Simulation summary

Task: estimate the HSE06-D3(BJ)//r2SCAN+rVV10 with a ωB97M-V cluster correction result for the etch step (*O)2SiF2 + HF(g) → (*O)SiF3 + *OH (HF breaking the Si-O back bond; once the site has reacted with 1 HF) on α-quartz SiO2(10-10) with 7.6 vicinal silanols per nm² (1.31 nm² cell) (remark: not checked against measurements).
Answer: reactant adsorption energy (negative if bound) -0.71 eV and reaction energy from separated reactants to product -0.27 eV

Task: estimate the RPBE//r2SCAN+rVV10 result for the etch step *RuCl + *Cl → RuCl2(g) (the Ru is an adatom, and takes Cl from the terrace) on RuAl(110) with 6.0 chlorine atoms per square nanometre on the terrace (1.00 nm² surface cell) (remark: not checked against measurements; its electronic state is in doubt; r2SCAN+rVV10's magnetism here may be an artefact; the open-shell product is less sure).
Answer: overall activation energy with desorption included, taken as the largest climb from any state to a later one 2.79 eV

Q: What does ωB97M-V/SMD//B3LYP-D4 give for the fourth transition state in the aqueous cleavage of the Si-O bond of SiF3-OSn(OH)3 (a cluster model of a silicate of Sn) by HF2⁻ (3 further explicit waters, etchant at 1 mol/L, associative path; at this point: 2 H transfers)?
A: The Wiberg bond index of the Si–O bond to the leaving group is 0.43, the charge of the central Si in Knizia's intrinsic atomic orbital scheme is 1.97 e and the IAO charge on the leaving O is -0.84 e.

Q: What does LAK on r2SCAN geometries give for an In atom (bonded to 6 O; 3.99 Å from the defect) at an O vacancy holding one H (charge -1; as H on metal; the missing O was bonded to 3 In; nearest metals In at 1.9 Å, In at 2.0 Å, In at 3.4 Å, In at 3.5 Å and Zn at 3.5 Å) in amorphous indium zinc oxide with an atomic In:Zn ratio of 5:1 (remark: such values missed their lab check, which had only other elements; a learned potential made the glass; it may ionize in a larger cell; metals trap two of the electrons, and in HSE06 such forms are almost never as stable as charge +1)?
A: The QCC C_Q for In-115 is 190 MHz.

Task: estimate the ωB97M-V/SMD//B3LYP-D4 result for the first transition state in the aqueous cleavage of the Ge-Ge bond of Ge(GeH3)(OH)2-GeH3 (a cluster model of germanium) by OH⁻ (4 further explicit waters, etchant at 1 mol/L, associative path; at this point: Ge-O forms and H transfer).
Answer: Wiberg index of the scissile Ge–Ge bond to the leaving group 0.94, charge of the central Ge in Knizia's intrinsic atomic orbital scheme 0.92 e, IAO charge on the leaving Ge 0.26 e and Wiberg index of the developing Ge···O bond 0.09

Q: What does r2SCAN with HSE06 band edges give for In at the Zr position (InZr) in monoclinic zirconia (remark: the host's gap may be too narrow; the carriers probably lie mostly on the host's atoms; this method missed its lab check)?
A: The (+/-) charge transition level above the VBM is 0.81 eV and the (+/-) charge transition level below the CBM is 4.40 eV.

Task: estimate the DFT (r2SCAN) result for the complex formed by S at the C position and vanadium at the Si position in 4H-silicon carbide (4H, q = +1, point group C3v).
Answer: interatomic distance d_S–Si from the defect S, averaged over 3 adjacent Si atoms 2.176 Å and total spin moment m_spin 2 Bohr magnetons

Q: What does DFT (PBEsol) give for the band of the O-H stretch of OH bonded to Hf (one mode per cell) at the reacting site after the step O-H* + O-Hf(OH)3* → (O)2Hf(OH)2* + H2O (earlier: HfCl4 binds at O-H and loses Cl as HCl, then H2O replaces the grafted group's Cl with OH, releasing HCl (three times)) on α-Al2O3(0001) (hydroxylated, bridging OH: 15.3 nm⁻²) (cell area 1.4 nm²) (remark: not checked against measurements; the product may have lower forms; rough, from few k-points)?
A: The IR band intensity per simulation cell (sum over both field directions parallel to the surface) is 7.7 km/mol.

Q: What does DFT (r2SCAN) give for Rh at the C position (RhC) in silicon carbodiimide nitride (space group Aea2, no. 41)?
A: The d_min(Rh–N), q = +1 is 1.68 Å, the off-center displacement of Rh (charge state +1) is 0.86 Å, the d_min(Rh–N), q = -2 is 1.78 Å, the off-center displacement of Rh (charge state -2) is 1.24 Å, the d_min(Rh–N), q = -3 is 1.84 Å and the off-center displacement of Rh (charge state -3) is 1.26 Å.

Q: What does DFT (r2SCAN) give for interstitial Mo at the full screw dislocation core in silicon (space group Fd-3m, no. 227) (Burgers vector 1/2⟨110⟩, line along ⟨110⟩, core structure: glide set, reconstructed with a double period, one defect per 15.4 Å of line) (remark: not checked against measurements)?
A: The charge transition level ε(+1/0) in the bulk, relative to the VBM is 0.08 eV.

Q: What does TASK give for Si on Hf's site near the interface of amorphous HfO2 on amorphous In3GaZn2O8 (2.5 Å into the amorphous HfO2 from interface 1, at a site bonded to 8 O) (remark: one site in one model; one charge is only metastable; the glass itself may hold the carrier; involves a charge at which the stack's own anions bond to each other; not converged with the cell's size; the same calculation in HSE06 missed its lab check)?
A: The thermodynamic charge-state transition energy (+4/+3) measured from the valence band top of amorphous In3GaZn2O8 is -0.90 eV, the thermodynamic charge-state transition energy (+4/+2) measured from the valence band top of amorphous In3GaZn2O8 is -0.66 eV, the thermodynamic charge-state transition energy (+3/+2) measured from the valence band top of amorphous In3GaZn2O8 is -0.41 eV and the thermodynamic charge-state transition energy (+2/0) measured from the valence band top of amorphous In3GaZn2O8 is -0.13 eV.

Task: estimate the RPBE result for a single Mg adatom at a B step (with a triangular microfacet) of Ir(111) (remark: the same calculation in r2SCAN+rVV10 missed its lab check on barriers).
Answer: Ea for hopping on the upper terrace 0.120 eV, activation energy for adatom hopping along the foot of the step 0.257 eV, interlayer hopping barrier Ea, upper step edge → lower terrace 0.355 eV and saddle-point energy for hopping down the step relative to the terrace-diffusion saddle point 0.280 eV

Q: What does r2SCAN on r2SCAN+rVV10 geometries give for a surface W atom (bonded to H and 10 W, and to C of the adsorbate; level with the adsorbate-free surface's top heavy atom) beside the adsorbed product of the step Me* → CH2* + H* (earlier: Me is adsorbed alone) on clean W(110) (coverage = 0.88/nm2) (remark: the product may have lower forms)?
A: The W Bader charge (ground state) is 0.20 e and the final-state Bader charge of W, including the core-hole charge is -0.37 e.

Task: estimate the hybrid DFT (HSE06) result for Sc on Sn's site in rutile SnO2 (space group P42/mnm) (charge 0, spin 1/2, about Cs symmetry, nucleus: Sn with 6 O at 2.01 to 2.18 Å, 2.18 Å from the atom with the most spin).
Answer: spin density integrated over the atom's Voronoi cell -0.006 electrons, atomic s spin population ρs (PAW sphere) -0.003 electrons, PAW-sphere p spin population of the atom -0.006 electrons, atomic d spin population ρd (PAW sphere) -0.003 electrons and f-orbital spin population in the atom's PAW sphere 0.001 electrons

Q: What does HSE06 on r2SCAN geometries give for a Zn atom (bonded to 4 O; 3.33 Å from the defect) at an O vacancy holding one H (charge -1; as H on metal; the missing O was bonded to 1 Ga and 2 Zn; nearest metals Ga at 1.5 Å, Zn at 1.5 Å, Zn at 1.9 Å, Zn at 3.1 Å and Zn at 3.2 Å) in amorphous gallium zinc oxide with an atomic Ga:Zn ratio of 1:5 (remark: such values missed their lab check; a learned potential made the glass; it may ionize in a larger cell; metals trap two of the electrons, and in HSE06 such forms are almost never as stable as charge +1)?
A: The nuclear quadrupole coupling constant C_Q of ⁶⁷Zn is -26.5 MHz.

Q: What does DFT (r2SCAN) give for an O atom (bonded to 1 In and 3 Zn; 3.01 Å from the defect) at an O vacancy holding two H (charge +2; as one H on metal and a hydroxyl; the missing O was bonded to 1 In and 2 Zn; nearest metals Zn at 1.9 Å, Zn at 2.0 Å, In at 2.1 Å, In at 3.3 Å and Ga at 3.4 Å) in In-Ga-Zn oxide (amorphous, 3:1:2 metal atomic ratio) (remark: not checked against measurements; a learned potential made the glass; without the cell's charged background, about 0.2 eV higher per unit of positive charge; with the core hole its sign may differ)?
A: The O 1s binding energy shift in the initial-state approximation, relative to the O mean in the pristine film is -0.37 eV and the ΔEB(O 1s, initial state) with respect to the same site in the defect-free cell is 0.16 eV.

Q: What does PBE0-D3(BJ)//ωB97X-D3(BJ) give for the gas-phase reaction Ti(OH)2Br2 + H2O → Ti(OH)3Br + HBr (remark: the same calculation in ωB97M-V missed its lab check on transition metals' reaction enthalpies)?
A: The enthalpy change of the reaction at 298 K is 24.5 kJ mol⁻¹.

Task: estimate the ωB97M-V/SMD//B3LYP-D4 result for the intermediate in the aqueous cleavage of the In-O bond of In(OH)2(H2O)-OIn(OH)2(H2O) (a cluster model of In2O3) by H2O2 (keeping its O-O bond) (3 further explicit waters, etchant at 1 mol/L, a path on which the metal first binds the new group; at this point: with the bond whole and a new group other than water on the metal).
Answer: Wiberg bond index of the In–O bond to the leaving group 0.35, charge of the central In in Knizia's intrinsic atomic orbital scheme 1.55 e and IAO charge on the leaving O -0.90 e

Task: estimate the HSE06 + one-dimensional multiphonon theory result for the complex formed by S at the O position and a vacant O site (SO–VO) in monoclinic hafnium oxide (at O sites with 3 Hf neighbors (average 2.08 Å) and 3 Hf neighbors (average 2.08 Å), spin moment 0 μB in the 0 charge state and 1 μB in the -1 charge state, with the 0 charge state in a metastable structure) (remark: one charge is never the lowest (negative U); such values missed their lab check badly, and real capture can be far faster).
Answer: electron trapping cross-section at room temperature, direct multiphonon mechanism, trap charge 0 before capture 5.4e-15 cm², electron trapping cross-section at 150 K, direct multiphonon mechanism, trap charge 0 before capture 5e-15 cm², electron trapping cross-section at 450 K, direct multiphonon mechanism, trap charge 0 before capture 5.7e-15 cm², electron capture coefficient Cn at room temperature by direct multiphonon capture, initial charge state 0 5.1e-08 cm³/s and thermal activation energy of σn near 300 K, electron capture at q = 0 0.00 eV

Task: estimate the r2SCAN+rVV10 result for the band of the antisymmetric Si-C stretch of CH3 bonded to Si (mixed with the rock of CH3 bonded to Si; 2 modes per cell) at the reacting site after the step SiMe3(NMe2) → SiMe3* + NMe2* on bare Al(111) (1.1 nm² cell) (remark: not checked against measurements; the product may have lower forms).
Answer: out-of-plane IR intensity per cell 0.0 km/mol

Task: estimate the RPBE//rev-vdW-DF2 result for COH* dissociation to CO* + H* on the Ti5Si3(0001) surface exposing both Si and Ti (remark: the program warned about an electronic state).
Answer: Ea from the adsorbed reactant 0.28 eV

Task: estimate the rev-vdW-DF2 result for the reaction Ru(Me-amd)2(CO)2* → Ru(CH3NC(CH3)NCH2)(Me-amd)(CO)2* + H* on Ru(0001) precovered with 5.0 CH3 per nm² (1.59 nm² cell, Me-amd: N,N'-dimethylacetamidinate) (remark: this method missed its lab check on clean surfaces' barriers; any barrier to entering the layer is left out).
Answer: transition-state energy referenced to the vapour-phase reactant -1.55 eV

Q: What does HSE06 at r2SCAN's lattice give for the complex formed by a substitutional N dopant and a substitutional Sn dopant (NC–SnC) in diamond (carbon) (Cs-symmetric defect, net charge -1)?
A: The interatomic distance d_N–C from the defect N, averaged over 2 adjacent C atoms is 1.347 Å.

Task: estimate the LAK on r2SCAN geometries result for an In atom (bonded to 6 O at 2.07 to 2.42 Å) in amorphous indium gallium oxide with an atomic In:Ga ratio of 2:1 (pristine, quenched model 5) (remark: such values missed their lab check, which had only other elements; a learned potential made the glass).
Answer: QCC C_Q for In-115 169 MHz

Task: estimate the non-spin-polarized r2SCAN+rVV10//rev-vdW-DF2 in VASP result for the reaction CH3NH* → CH3N* + H* on Ni2Al3(10-11) (remark: the same calculation in rev-vdW-DF2 missed its lab check; these minima needn't be the lowest).
Answer: forward activation energy from the local minimum immediately preceding the transition state 1.215 eV and activation energy for the back reaction from the local minimum just after the saddle point 0.659 eV

Q: What does r2SCAN+rVV10 with HSE06 band edges give for Ag at the Sb position (AgSb) in BiSbTe3 (space group P2/m, no. 10) (ordered alloy) (remark: a further charge may be stable; this method missed its lab check)?
A: The highest stable charge state is 0.00 e and the lowest stable charge state is -2 e.

Task: estimate the PBEsol on HSE06 geometries result for Rh at the Hf position (RhHf) in HZO (space group Pc, no. 7) (polar orthorhombic phase, Hf and Zr in alternate (001) planes, charge -2, spin 1/2, about C1 symmetry, nucleus: Zr with 7 O at 1.96 to 2.29 Å, 3.49 Å from the atom with the most spin) (remark: not checked against measurements).
Answer: e²qQ/h (⁹¹Zr) -41.9 MHz

Q: What does DFT (r2SCAN) give for H_i near the SiO2/Si0.5Ge0.5(001) interface, Si0.5Ge0.5 strained to Si (0.6 Å into the amorphous SiO2 from interface 1, bonded to 1 Si at charge +1, bonded to 1 Si at charge -1, Fermi level at the VBM of Si0.5Ge0.5, against H2 molecules) (remark: one site in one model; includes a wider rearrangement of the stack; not checked against measurements)?
A: The E^f (q = +1) is 0.10 eV.

Task: estimate the r2SCAN on r2SCAN+rVV10 geometries result for the reaction Si-O + HCl → Si-Cl + H-O of one molecule with one Si-O bond in amorphous SiO_x network with stoichiometry x = 1.75 (represented by Si40O70) (one bond chosen as representative, 1.63 Å long, coordination 4 O at the attacked Si and 2 Si at the leaving O, angle at that O 137°) (remark: the same calculation in r2SCAN+rVV10 missed its lab check on reaction energies; the glass is a bond-switching model).
Answer: energy change on reaction, starting from the free gas and the gas-free glass (negative when favoured) 1.18 eV

Q: What does r2SCAN+rVV10 give for Hf0.5Zr0.5O2:Sr (Pca2₁, 6.25% cation-site substitution, 3.12% of O sites vacant for charge balance) ((001) film, biaxial strain ε = +2%, one quasi-random cation arrangement in a Hf15Zr15Sr2O62 cell) (remark: not checked against measurements)?
A: The lattice parameter a is 5.380 Å, the lattice constant b is 5.146 Å and the lattice constant c is 5.053 Å.

Task: estimate the HSE06 on r2SCAN geometries result for diamond-cubic Si (Fd-3m) with 3.12% of its atoms replaced by Mg (1.5×10²¹ cm⁻³) (non-SOC calculation, ordered array of neutral impurities, host at its undoped r2SCAN lattice constants) (remark: not checked against measurements).
Answer: calculated undoped host band gap 1.142 eV

Q: What does r2SCAN+rVV10 give for layered hexagonal (held flat) AlN with Zn on 16.7% of the cation sites and Zr on 16.7% of the cation sites (clamped to the wurtzite phase's (0001) plane at -2% biaxial strain, one quasi-random Al32Zn8Zr8N48 cell) (remark: not checked against measurements)?
A: The relative energy (wurtzite film = 0) is 444.8 meV per formula unit.